Calculated properties

ωB97M-V with measured sublimation enthalpies predicts that the reaction RuOF4(g) + 2 NH3(g) → Ru(s) + N2(g) + H2O(g) + 4 HF(g) (remark: this method missed its lab check) has a reaction enthalpy at 298 K of -5.41 eV. ωB97M(2) with measured sublimation enthalpies gives the reaction MoHCp(CO)3(g) + 3/4 chd(g) → Mo(s) + 3/4 C6H6(g) + CpH(g) + 3/8 CH2CHCCH(g) + 3/2 CO2(g) (chd: 1,3-cyclohexadiene) (remark: the same calculation in ωB97M-V missed its lab check) a reaction enthalpy at 298 K of 0.01 eV.